Simulation summary

* La2 O6 V1 Zn1 (space group R-3), neutral lanthanum vacancy defect, 30-atom cell: PBEsol density of states N(E) averaged over approximately E_F ± 0.4 eV 0.001 states/eV per atom, net spin magnetisation per cell 0.000 μB, largest local magnetic moment (spin contribution) 0.000 μB
* Al3 As7 Ga4 (space group C2), neutral gallium vacancy defect (site 1 of 2), 28-atom cell, from the pure elements: LDA (remark: doubtful: it includes the strain energy of another functional's geometry) energy of formation 3.77 eV